Compound, Symmetry, System, Functional, Remark, Result
Gd₃GaO₆, "Cmc2₁, no. 36", -, Boltzmann equation in the hybrid HSE06, -, "fractional contribution of the wave-like channel to κ_ph at T = 300 K (BTE, HSE06 force constants) 8.89 %; mean relative phonon linewidth at 300 K (HSE06) 2.2 %"
chalcopyrite BeGeP₂, -, -, phonons at Γ and the response to a field (r2SCAN+rVV10), -, zero-frequency dielectric constant ε(0) given to AMSET 10.7; effective phonon energy for polar optical scattering 47 meV
Ge₂Te₃, "C2/c, no. 15", temperature: 300, Boltzmann equation in r2SCAN+rVV10, -, "average frequency-normalised phonon linewidth at 300 K (Boltzmann transport, r2SCAN) 2.11 %; coherence fraction κ_C/(κ_P + κ_C) at 300 K from r2SCAN BTE calculations 12.77 %"
Sm₃AlS₆, "Cmc2₁, no. 36", -, "r2SCAN, of the electrons alone, at long wavelengths", -, optical birefringence 0.054; refractive index 2.399
YCo₃Ni₂ (041), "Cmmm, no. 65", -, DFT-r2SCAN, -, surface energy per unit area 2.03 J m⁻²
Na₃LaO₃, "R-3, no. 148", temperature: 300, DFT-r2SCAN, -, "r2SCAN Boltzmann-transport lattice thermal conductivity κ_l along the best-conducting direction at 300 K 3.25 W m-1 K-1; mean κ_lat at 300 K with no phonon–isotope scattering (r2SCAN phonon BTE) 2.91 W m-1 K-1; r2SCAN four-phonon scattering fraction for heat-carrying modes at 300 K 6.76 %; phonon mean free path at 50% cumulative lattice thermal conductivity at 300 K (BTE, r2SCAN) 41.6 nm; lattice thermal conductivity κ_a at 300 K from r2SCAN BTE calculations 3.25 W m-1 K-1; b-axis κ_l at T = 300 K obtained by solving the BTE with the r²SCAN functional 3.25 W m-1 K-1"
DyFeO₃ (211), "Pm-3m, no. 221", -, r2SCAN+U, -, surface energy per unit area 0.15 J m⁻²
CdAlSbTe, "Pmn2₁, no. 31", -, r2SCAN+rVV10, -, volume per atom 31.6 Å³ per atom
YbMnO₃, "Pnma, no. 62", -, r2SCAN+U, the magnetic order is undecided, magnetization M 0.60 Bohr magnetons per atom
VBO₄, "I-4, no. 82", -, r2SCAN+rVV10, -, volume per atom 13.2 Å³ per atom
Ca₃CdO₄, "Cmmm, no. 65", -, r2SCANh, -, ΔH_f -2.73 eV per atom
BaMg₃Ag₂, "Cmcm, no. 63", -, DFT-r2SCAN, -, mass density 4.46 g/cm3; formation energy ΔE_cp relative to the most competing phases 53 meV/atom; crystal binding energy relative to isolated atoms 2.30 eV per atom; density of states at the Fermi level 0.55 per eV per atom